NaLiGeF6 (P312) was studied in DFT (PBEsol), where its static relative permittivity equals 5.2.

LuScAs2O8 (I-4m2) was studied in DFT (PBEsol), where its static relative permittivity equals 12.2.

tetragonal barium scandium silver oxide (Ba2ScAgO4) (P4/mmm, No. 123) was studied in DFT-LDA, where its static relative permittivity equals 19.3.

Within r2SCAN meta-GGA, Tl2MgF4 (I4/mmm) is found to have a static relative permittivity of 28.3.

Within r2SCAN meta-GGA, orthorhombic Sb2O5 (Fdd2, No. 43) (+1% (001) biaxial strain) is found to have a static relative permittivity of 8.9. Measurements on Sb2O5 (phase not stated) find a static permittivity of 20 (anodic passive film on the metal).

Within DFT-LDA, rhombohedral KHCl2 (R-3m, No. 166) (lattice parameters set to TlHCl2 values) is found to have a static relative permittivity of 6.6.

2H-SiC (P63mc, No. 186) (under biaxial strain of +2.4% in the (11-20) plane, other dimensions fixed) was studied in r2SCAN meta-GGA, where its static relative permittivity equals 10.3. Experiment gives unstrained SiC (phase not stated) a static permittivity of 10.03.

Within r2SCAN meta-GGA, CaGeF6 (R-3) is found to have a static relative permittivity of 4.9.

monoclinic calcium hafnium tin oxide (Ca2HfSnO6) (C2/m, No. 12) (lattice parameters set to Sr2HfSnO6 values) was studied in r2SCAN meta-GGA, where its static relative permittivity equals 44.6.

rhombohedral magnesium sulfide (MgS) (R3m, No. 160) was studied in DFT (PBEsol), where its static relative permittivity equals 6.7. Experimentally, MgS (rock salt, Fm-3m) has a static permittivity of 11.

orthorhombic ZnGaNO (Pca21, No. 29) was studied in r2SCAN meta-GGA, where its static relative permittivity equals 9.7.

rhombohedral KB2BiO6 (R-3, No. 148) was studied in DFT (PBEsol), where its static relative permittivity equals 8.6.

Within DFT (PBEsol), trigonal indium gallium aluminum phosphide (InGa3Al2P6) (P3m1, No. 156) (remark: doubtful) is found to have a static relative permittivity of 12.0.

Mg2Cd4S3Se3 (P3m1) (+2% biaxial strain in the (0001) plane) was studied in r2SCAN meta-GGA, where its static relative permittivity equals 8.7.

Li2CsI3 (P-4m2) (at 4 GPa) was studied in AM05, where its static relative permittivity equals 5.3.

rhombohedral calcium nickel fluoride (CaNiF6) (R-3, No. 148) (+3% uniaxial deformation along [1-100]) was studied in r2SCAN meta-GGA, where its static relative permittivity equals 5.6.